First-principles data

clean c-TaN(100) with a distorted structure, surface Ta atom (bonded to 5 N, and to O and N of the adsorbate; 0.2 Å below the adsorbate-free surface's top heavy atom) beside intact adsorbed N2O, coverage 0.65 per nm²
functional: r²SCAN on r²SCAN+rVV10 geometries
remark: the thin slab distorts; the surface is metastable, as it has a lower form; at best metastable, as a reacted form is lower
Bader charge on Ta in the ground state: 2.33 e
q_Bader(Ta) with the core hole (hole charge included): 1.88 e

one Ta atom on free-standing pristine monolayer 1T-HfSe2, where it lands
functional: r²SCAN+rVV10
net Bader charge of Ta: 0.90 e
site-projected moment of Ta (Hirshfeld scheme): 0.40 μB
spin moment of the whole cell (N↑ − N↓): 1 μB
nearest-neighbour Ta–Se distance: 2.44 Å
nearest-neighbour Ta–Hf distance: 2.96 Å

rhenium [P63/mmc], Ta_Re
functional: r²SCAN
Ta Bader charge: 1.23 e
atomic magnetic moment of tantalum: 0.0 μB
relaxation volume: 3.5 Å^3
shortest Ta-Re interatomic distance: 2.78 Å

added Ta atom in a-Ta4N, relaxed from the largest voids, mean over sites
functional: r²SCAN
remark: a learned potential made the glass
Ta Bader charge in the transition state for the lowest-barrier migration hop: 0.32 e
Bader atomic volume of Ta at the saddle point of the lowest-barrier jump: 17.8 Å^3
Ta magnetic moment at the saddle point of the easiest hop: 0.0 μB
distance from Ta to its nearest atom at the easiest hop's saddle: 2.24 Å

dimolybdenum nitride [I41/amd], Ta_Mo
functional: r²SCAN
Ta Bader charge: 1.33 e
atomic magnetic moment of tantalum: 0.0 μB
relaxation volume: 1.5 Å^3
shortest Ta-N interatomic distance: 2.10 Å

Ta single atom on defective free-standing 1H-MoSe2 monolayer with one missing Mo atom, where it lands
functional: r²SCAN+rVV10
net Bader charge of Ta: 1.66 e
site-projected moment of Ta (Hirshfeld scheme): 0.08 μB
spin moment of the whole cell (N↑ − N↓): 1 μB
nearest-neighbour Ta–Se distance: 2.55 Å
nearest-neighbour Ta–Mo distance: 3.28 Å

added Ta atom in a-Ti42C17N41, relaxed from the largest voids, mean over sites
functional: r²SCAN
remark: a learned potential made the glass
QTAIM charge of Ta at the equilibrium position: 2.07 e
volume enclosed by the zero-flux surfaces around Ta at its equilibrium site: 12.6 Å^3
Ta magnetic moment at the energy minimum: 0.0 μB
shortest interatomic distance from Ta after relaxation: 2.00 Å

bare a-InGaZnO4 surface, Ta atom (bonded to 5 N, and to O of the surface) of intact adsorbed Ta(NMe2)5, coverage 0.86 per nm²
functional: r²SCAN on r²SCAN+rVV10 geometries
remark: one small patch, and a learned potential made the glass; partly dissociated, with a bond stretched by over 18%; at best metastable, as a reacted form is lower; a bond of the surface opens
Bader charge on Ta in the ground state: 2.64 e
q_Bader(Ta) with the core hole (hole charge included): 2.38 e
adsorbate Bader electron gain in the core-hole state (overstates charge transfer): 0.30

single Ta atom on S-deficient freestanding monolayer 1H-TaS2, one S atom removed from the top surface, where it lands from above
functional: rev-vdW-DF2
net Bader charge of Ta: 0.72 e
site-projected moment of Ta (Hirshfeld scheme): 0.00 μB
spin moment of the whole cell (N↑ − N↓): 0 μB
nearest-neighbour Ta–S distance: 2.38 Å
minimum Ta-Ta distance: 2.67 Å

clean Mo(110), Ta atom (bonded to 5 N, and to 4 Mo of the surface) of intact adsorbed Ta(NMe2)5, coverage 0.89 per nm²
functional: r²SCAN on r²SCAN+rVV10 geometries
remark: partly dissociated, with a bond stretched by over 18%; at best metastable, as a reacted form is lower
Bader charge on Ta in the ground state: 2.08 e
q_Bader(Ta) with the core hole (hole charge included): 1.54 e
adsorbate Bader electron gain in the core-hole state (overstates charge transfer): 1.22

hafnium mononitride [Fm-3m], vacancy-assisted tantalum migration, on Hf's site, paired with a vacancy of Hf
functional: r²SCAN
Bader charge on Ta at the saddle point: 1.76 e
local magnetic moment on Ta in the transition state: 0.24 μB
relaxation volume ΔV_rel at the transition state: 3.4 Å^3
shortest Ta–N separation in the transition-state geometry: 1.96 Å

added Ta atom in a-Ru37Ta37N26, relaxed from the largest voids, mean over sites
functional: r²SCAN
remark: a learned potential made the glass
Ta Bader charge in the transition state for the lowest-barrier migration hop: 1.46 e
Bader atomic volume of Ta at the saddle point of the lowest-barrier jump: 13.5 Å^3
Ta magnetic moment at the saddle point of the easiest hop: 0.0 μB
distance from Ta to its nearest atom at the easiest hop's saddle: 2.05 Å

Ta adatom on a free-standing 1T-ZrS2 monolayer containing a single top-layer S vacancy, where it lands from below
functional: r²SCAN+rVV10
net Bader charge of Ta: 0.87 e
nearest-neighbour Ta–S distance: 2.34 Å
nearest-neighbour Ta–Zr distance: 2.94 Å

clean Ru(0001), Ta atom (in C8H24N4Ta; bonded to 4 N, and to 3 Ru of the surface) of the adsorbed product of the step Ta(NMe2)5 → Ta(NMe2)4* + NMe2*, coverage 0.99 per nm²
functional: r²SCAN on r²SCAN+rVV10 geometries
remark: the product may have lower forms
Bader charge on Ta in the ground state: 2.11 e
q_Bader(Ta) with the core hole (hole charge included): 1.64 e
adsorbate Bader electron gain in the core-hole state (overstates charge transfer): 1.18

Si(100)-(2×1), with one H on each dimer atom, Ta atom (bonded to 5 F and H) of intact adsorbed TaF5, coverage 0.85 per nm²
functional: r²SCAN on r²SCAN+rVV10 geometries
remark: less sure, as electrons probably drifted into a level that the hole pulls down
q_Bader(Ta) with the core hole (hole charge included): 2.98 e
adsorbate Bader electron gain in the core-hole state (overstates charge transfer): 0.30

CoSi2 [Fm-3m], interstitial Ta
functional: r²SCAN
Ta Bader charge: 1.10 e
atomic magnetic moment of tantalum: 0.0 μB
relaxation volume: 17.2 Å^3
shortest Ta-Si interatomic distance: 2.52 Å
shortest Ta-Co interatomic distance: 2.63 Å

nickel monoaluminide [Pm-3m], Ta_Ni
functional: r²SCAN
Ta Bader charge: -1.58 e
atomic magnetic moment of tantalum: 0.71 μB
relaxation volume: 12.5 Å^3
shortest Ta-Al interatomic distance: 2.61 Å
shortest Ta-Ni interatomic distance: 2.85 Å

an extra Ta atom in amorphous TiSi, relaxed from the largest voids, mean over sites
functional: r²SCAN
remark: a learned potential made the glass
QTAIM charge of Ta at the equilibrium position: 0.54 e
volume enclosed by the zero-flux surfaces around Ta at its equilibrium site: 17.0 Å^3
Ta magnetic moment at the energy minimum: 0.0 μB
shortest interatomic distance from Ta after relaxation: 2.51 Å

amorphous HfO2 between TaN(001) electrodes with 4.8 more O per nm², Ta atom (bonded to 5 N at 2.22 to 2.29 Å; 4.5 Å into the electrode from the electrode's outer plane) in a stack
functional: r²SCAN
remark: one small model of the interface; the stack has a lower, rebuilt form
Bader charge on Ta in the ground state: 1.46 e

bare RuAl(110), Ta atom (bonded to 5 F, and to 2 Ru and Al of the surface) of intact adsorbed TaF5, coverage 1.00 per nm²
functional: r²SCAN on r²SCAN+rVV10 geometries
Bader charge on Ta in the ground state: 2.68 e
q_Bader(Ta) with the core hole (hole charge included): 2.29 e
adsorbate Bader electron gain in the core-hole state (overstates charge transfer): 1.15

hydroxylated (-111) surface of monoclinic HfO2 with 2.3 terminal and 2.3 bridging OH groups per nm², Ta atom (bonded to 5 Cl, and to O of the surface) of intact adsorbed TaCl5, coverage 0.76 per nm²
functional: r²SCAN on r²SCAN+rVV10 geometries
remark: a bond of the surface opens
Bader charge on Ta in the ground state: 2.62 e

TiSi2(001) (Strukturbericht C54, clean surface), Ta atom (bonded to 5 Cl, and to 2 Si and 2 Ti of the surface) of intact adsorbed TaCl5, coverage 0.64 per nm²
functional: r²SCAN on r²SCAN+rVV10 geometries
remark: the thin slab distorts; the surface is metastable, as it has a lower form; at best metastable, as a reacted form is lower
Bader charge on Ta in the ground state: 1.71 e
q_Bader(Ta) with the core hole (hole charge included): 1.16 e
adsorbate Bader electron gain in the core-hole state (overstates charge transfer): 1.34

hydroxylated α-Al2O3(0001) slab carrying 15.3 bridging OH groups per square nanometer of surface, Ta atom (bonded to 5 F, and to O of the surface) of intact adsorbed TaF5, coverage 0.73 per nm²
functional: r²SCAN on r²SCAN+rVV10 geometries
remark: a bond of the surface opens; less sure, as electrons probably drifted into a level that the hole pulls down
q_Bader(Ta) with the core hole (hole charge included): 3.04 e
adsorbate Bader electron gain in the core-hole state (overstates charge transfer): 0.46

isolated Ta atom on a suspended pristine 1H-WSe2 monolayer, where it lands
functional: r²SCAN+rVV10
net Bader charge of Ta: 0.72 e
site-projected moment of Ta (Hirshfeld scheme): 3.03 μB
spin moment of the whole cell (N↑ − N↓): 5 μB
nearest-neighbour Ta–Se distance: 2.52 Å
nearest-neighbour Ta–W distance: 3.20 Å

AlIr [Pm-3m], tantalum on an aluminum site at an antiphase domain boundary lying on (110), with a shift of 1/2[1-11], after sliding sideways from the ideal structure
functional: r²SCAN
Bader charge on Ta at the site closest to the fault plane: 1.66 e
nearest-neighbour distance of Ta at the site closest to the fault plane: 2.566 Å
tantalum Bader net charge away from the fault (bulk-like site): 1.72 e
Ta nearest-neighbour distance far from the fault plane: 2.623 Å
ΔV_rel at a site remote from the fault plane: 8.2 Å^3

molybdenum disilicide [I4/mmm], substitutional Ta on the Mo site at a stacking fault on the (110) plane, with a shift of 1/4[1-11]
functional: r²SCAN
Bader charge on Ta at the site closest to the fault plane: 0.79 e
nearest-neighbour distance of Ta at the site closest to the fault plane: 2.587 Å
tantalum Bader net charge away from the fault (bulk-like site): 0.78 e
Ta nearest-neighbour distance far from the fault plane: 2.615 Å
ΔV_rel at a site remote from the fault plane: 3.2 Å^3

one Ta atom on free-standing monolayer 1T-SnS2 with one S vacancy in the upper face, where it lands from below
functional: r²SCAN+rVV10
net Bader charge of Ta: 2.00 e
site-projected moment of Ta (Hirshfeld scheme): 0.25 μB
spin moment of the whole cell (N↑ − N↓): 1 μB
nearest-neighbour Ta–S distance: 2.32 Å

added Ta atom in a-Ta2N, relaxed from the largest voids, mean over sites
functional: r²SCAN
remark: a learned potential made the glass
QTAIM charge of Ta at the equilibrium position: 0.73 e
volume enclosed by the zero-flux surfaces around Ta at its equilibrium site: 15.6 Å^3
Ta magnetic moment at the energy minimum: 0.0 μB
shortest interatomic distance from Ta after relaxation: 2.14 Å

titanium mononitride [Fm-3m], tantalum interstitial migration
functional: r²SCAN
net atomic charge of Ta from Bader analysis, lowest-energy state: 2.06 e
μ(Ta) in the lowest-energy state: 0.0 μB
ground-state relaxation volume: 23.5 Å^3
shortest Ta–N interatomic distance in the most stable configuration: 2.15 Å

CuAl2 [I4/mcm], Ta migration by the vacancy mechanism, on Al's site, paired with a vacancy of Al
functional: r²SCAN
Bader charge on Ta at the saddle point: 0.37 e
local magnetic moment on Ta in the transition state: 0.0 μB
relaxation volume ΔV_rel at the transition state: -4.9 Å^3
shortest Ta–Cu separation in the transition-state geometry: 2.51 Å
shortest Ta–Al separation in the transition-state geometry: 2.78 Å

Nb [Im-3m], Ta on Nb's site at the coherent twin boundary on (112), after sliding sideways from the ideal structure
functional: r²SCAN
Bader charge on Ta at the site closest to the fault plane: -0.19 e
nearest-neighbour distance of Ta at the site closest to the fault plane: 2.812 Å
tantalum Bader net charge away from the fault (bulk-like site): -0.20 e
Ta nearest-neighbour distance far from the fault plane: 2.867 Å
ΔV_rel at a site remote from the fault plane: 0.0 Å^3

clean NiSi(010) (Pnma setting, b the shortest axis), Ta atom (bonded to 5 Cl, and to 2 Ni and Si of the surface) of intact adsorbed TaCl5, coverage 0.89 per nm²
functional: r²SCAN on r²SCAN+rVV10 geometries
remark: the thin slab distorts; the surface is metastable, as it has a lower form; at best metastable, as a reacted form is lower
Bader charge on Ta in the ground state: 2.19 e
q_Bader(Ta) with the core hole (hole charge included): 1.66 e
adsorbate Bader electron gain in the core-hole state (overstates charge transfer): 1.27